DFT results

- Pb₄SiC₃ (space group P3m1): DFT-PBEsol DOS within ~0.2 eV of EF 0.305 states/eV per atom
- Li₂MgTa₂O₇ (space group I4/mmm): DFT-PBE volume per atom 11.9 Å^3/atom
- Gd₂Fe₁₅Co₂ (space group R-3m): PBE+U volume per atom 13.6 Å^3/atom
- Hf5S6Se2Te2 (space group Cm): optB88-vdW (remark: doubtful) DOS within ~0.4 eV of EF 0.116 states/eV per atom
- HfPtSe₂Te₂ (space group Pm), -4.5% isotropic strain within the (100) plane: PBE+D3(BJ) unit cell dimension a 6.472 angstrom, length of lattice vector b 3.662 angstrom, c lattice constant 5.943 angstrom, crystal density 9.297 g/cc, mean NN distance 2.619 angstrom, smallest first-neighbour distance of platinum 2.589 angstrom
- ZnGeO₂ (space group P4mm): rev-vdW-DF2 crystal density 4.692 g/cc, mean NN distance 2.022 angstrom, unit cell dimension a 3.789 angstrom, c lattice constant 4.191 angstrom, average of the 4 shortest interatomic distances from the Zn site 1.991 angstrom
- PbGeSi4 (space group Imm2): DFT-PBEsol calculated E_gap 0.00 eV
- Mn4Sb3As (space group P-6m2): revTPSS calculated E_gap 0.00 eV
- InCuGa₂O₄ (space group P-6m2): DFT-PBEsol single-crystal elastic constant C44 36.98 GPa, ν_VRH 0.308, speed of sound (longitudinal, polycrystalline) 6.035 km s⁻¹, vt (polycrystal) 3.176 km s⁻¹, Debye temperature from elastic wave velocities 464.2 K
- FeCo₂Pt (space group Cm), +0.75% axial strain in the [001] direction: EAM (force field) volume per atom 11.9 Å^3/atom
- PtNiSi (space group F-43m), P = 5 GPa: AM05 DOS within ~0.2 eV of EF 0.582 states/eV per atom, average Fermi velocity 6.886 10⁵ m/s
- CuRu2P2I2 (space group F-43m), +1% uniaxial strain along [111]: PET-MAD-S 1.6 (machine-learned potential) strain energy per atom 0.676 meV/atom, uniaxial stress (tension positive) 0.989 GPa
- PbSbAsO6 (space group P-31c): DFT-PBEsol volume per atom 13.7 Å^3/atom
- HfTiS4 (space group I-4m2), +0.5% biaxial strain in the (100) plane: DFT-r2SCAN (remark: doubtful: the gap is so narrow that the bands may be crossed or inverted) calculated Eg^dir 0.589 eV
- Ba₂OBr₂ (space group Ibam): DFT (LDA) volume per atom 29.0 Å^3/atom
- La₂ScAlO₆ (space group P4/mmm), P = 1.5 GPa: optB86b-vdW calculated Eg^dir 2.968 eV